Computed values

tetragonal SiYZn3 in I4mm / r²SCAN / R at λ = 450 nm 53 % / R at λ = 550 nm 52 % / R at λ = 633 nm 57 % / R at λ = 650 nm 57 %
MgCoSn in Pnma / r²SCAN / NN Co–Sn separation 2.53 Å / NN Mg–Co separation 2.66 Å
monoclinic AuBi2In8 in C2/m / r²SCAN / volume per atom 29 Å³/atom
tetragonal AlSc2Zn2 in P4/mbm / r²SCAN / CIELAB lightness L* 80 / CIELAB a* -2 / CIE b* 2 / CIELAB chroma 3
trigonal K2O6Sb2Th in P-3m1 / r²SCAN+rVV10 / convex hull distance ΔE_hull 85 meV atom⁻¹ / cohesive energy of the solid 5.11 eV atom⁻¹ / ρ 4.66 g cm⁻³ / formation energy E_f calculated with spin–orbit coupling (SOC) -2.303 eV atom⁻¹
monoclinic K3Te6TlU2 in C2/m / r²SCAN+rVV10 / maximum spin moment within an atomic sphere 2.15 μ_B
orthorhombic Ba4Cu6O13Y2 in Fmmm / r²SCAN+U / convex hull distance ΔE_hull 12 meV atom⁻¹ / ρ 6.18 g cm⁻³
monoclinic Ni3O16P4V in Pm / r²SCAN+U / NN P–O separation 1.47 Å / NN V–O separation 1.77 Å / NN Ni–O separation 1.91 Å
wilkmanite (Ni3Se4) in C2/m / r²SCAN / absorptive part of the interband relative permittivity at 3 eV 7.4 / absorptive part of the interband relative permittivity at 5 eV 5.1
cubic Pd3S4Sm in Pm-3n / r²SCAN / average net Bader charge per Sm atom 1.99 e / average net Bader charge per Pd atom 0.30 e / average net Bader charge per S atom -0.72 e
tetragonal MoNi4Pd3 in I4/mmm / r²SCAN / Drude plasma energy ħΩ_p 3.62 eV / root-mean-square Fermi velocity 2.92 ×10⁵ m/s / ρ0λ product 12.7 ×10⁻¹⁶ Ω m² / minimum plasma frequency 3.30 eV / maximum Drude plasma frequency 3.77 eV / ρ × λ (best axis) 11.9 ×10⁻¹⁶ Ω m²
trigonal AsCoO6V in P-31c / r²SCAN+U / elastic constant C11 336 GPa / elastic constant C12 174 GPa / elastic constant C13 78.4 GPa / elastic constant C33 194 GPa / elastic constant C44 53.9 GPa / elastic constant C15 1.9 GPa
hexagonal LaNiP in P63/mmc / r²SCAN / maximum ρλ over the transport axes 71.6 ×10⁻¹⁶ Ω m²
triclinic C14H14BrFO in P1 / r²SCAN+rVV10 / average net Bader charge per C atom 0.09 e / average net Bader charge per H atom 0.05 e / average net Bader charge per O atom -1.21 e / average net Bader charge per Br atom -0.10 e / average net Bader charge per F atom -0.69 e
CrRuF6 in R-3 / r²SCAN+U / NN Cr–F separation 1.92 Å / NN Ru–F separation 1.99 Å
K2ZnMnCl6 in R-3 / r²SCAN+U shifted to the HSE06 gap / direct absorption onset at α = 1 μm⁻¹ 4.80 eV / calculated energy difference ΔE (absorption onset minus band gap) 1.00 eV / direct absorption onset at α = 10 μm⁻¹ 5.17 eV / absorption coefficient at 589 nm from direct transitions 0.00 per μm / theoretical maximum power conversion efficiency of a 0.5 μm thick solar cell from direct absorption 0.0 %